When a freestanding sheet of hexagonal BN (P-6m2, hexagonal) (5-layer) is calculated with rev-vdW-DF2, the cleavage energy is 0.39 J/m².